First-principles data

Q: What does Stillinger-Weber (force field) give for Hg2Zn3Se4Te (R3m) (at 8 GPa) (remark: without LO-TO splitting)?
A: The highest Γ-point phonon frequency is 348 cm^-1.

Task: estimate the PET-OMat-S (machine-learned potential) result for MgPb₄Se₂Te₃ (#160) (remark: without LO-TO splitting).
Answer: highest Γ-point phonon frequency 229 cm^-1